Simulation summary

With r²SCAN, we obtain for Hf0.5Zr0.5O2 (polar orthorhombic Pca2₁) doped with Mg on 3.12% of the cation sublattice and charge-balanced by vacancies on 1.56% of O sites (one Zr16Hf15MgO63 quasi-random supercell as a single-domain (001) film, equibiaxial strain of 0%, Voigt axes set with 1 on the long axis and 3 on the polarization vector counted from the fluorite structure) (remark: not checked against measurements) an elastic modulus C11 of 351 GPa, an elastic modulus C22 of 388 GPa, an elastic modulus C33 of 391 GPa, an elastic modulus C23 of 127 GPa, an elastic modulus C13 of 104 GPa and an elastic modulus C12 of 134 GPa.
With RPBE, we obtain for Si solute at the Σ9(221)[1-10] STGB in fcc Ir (one solute per 0.89 nm² of boundary area) (remark: only its sign in r2SCAN was checked against measurements) a Rice-Wang change in work of separation per solute atom, solute at its most stable site on either fracture surface (negative if embrittling) of -0.80 eV.
With rev-vdW-DF2//r²SCAN+rVV10, we obtain for V(NMe2)4 adsorbed on α-cristobalite SiO2(101) with 4.9 single silanols per nm² (coverage 0.61 per nm², reacted: VC8H26N4 (with H2 from the surface, on O)) (remark: the same calculation in r2SCAN+rVV10 missed its lab check; other products may be lower) a reactive adsorption energy from the gas (negative if exothermic) of -1.93 eV.
With r²SCAN-D4//ωB97X-D3(BJ), we obtain for the gas-phase dissociation TaMeCl3 → TaCl3 + CH3 (remark: not checked against measurements; a ground state's spin is unsure) an energy required to break the bond at T = 0 K of 2.72 eV.
With r²SCAN+rVV10, we obtain for a gain peak (mostly the symmetric C-H stretch of CH3 bonded to Ge) in the infrared difference spectrum (after less before, reacting groups only, field normal to the surface, 20 cm-1 line width) of the step SiH3CH3(g) → SiH3* + CH3* (at the two atoms of one dimer (bare Ge and bare Ge)) on Si(001)-(2×1):H surface (termination intact outside the sites involved) (cell area 2.4 nm²) (remark: not checked against measurements; this method's intensities are noisy on Si and Ge, and weak ones by twofold or more; the product may have lower forms) a ΔIIR gained per cell (equal-height single line) of 2.4 km/mol.
With r²SCAN, we obtain for B substituting for Sb in GaSb (charge state -2) a B–Ga distance to the 4 nearest Ga neighbors of 2.12 Å and a stretching force constant between boron and each of its 4 nearest gallium atoms of 6.5 eV/Å².
With ωB97M-V//ωB97X-D3(BJ), we obtain for gaseous Ru(acac) (name: (acetylacetonato)ruthenium) (remark: not checked against measurements; a ground state's spin is unsure) an ionisation energy (vertical) of 6.60 eV, an IE_ad of 6.54 eV and an adiabatic electron affinity of 0.54 eV.
Calculations on Ti(CH3C(CH2)CH3)Cl3/Al3Ti(110) (Al-terminated) with rev-vdW-DF2 yield a q_Bader(ads) of -2.35 e, a work-function difference between the surface with and without the adsorbate, one adsorbate per 1.4 nm² of 0.16 eV and a top harmonic vibrational frequency of the adsorbed species of 3003 1/cm.